We ran PBEsol ΔSCF on r2SCAN geometries on a lithium–barium defect pair (Li_i–Ba_Hf) in monoclinic HfO2 (charge -1, atom: Li with 5 O at 1.83 to 2.27 Å and 4 Hf at 2.62 to 2.78 Å, part of the defect) (remark: such values missed their lab check, which had only other elements) and found that its core-level Li 1s binding-energy shift (relative to Li on Hf's site at charge -3) is 0.29 eV. When a lithium–lithium defect pair (LiZn–LiZn) in zinc-blende SeZn (charge 0, atom: Li with 4 Se at 2.37 to 2.52 Å, part of the defect) is calculated with PBEsol ΔSCF on r2SCAN geometries (remark: such values missed their lab check, which had only other elements), the core-level Li 1s binding-energy shift (relative to Li on Zn's site at charge -1) is 0.66 eV.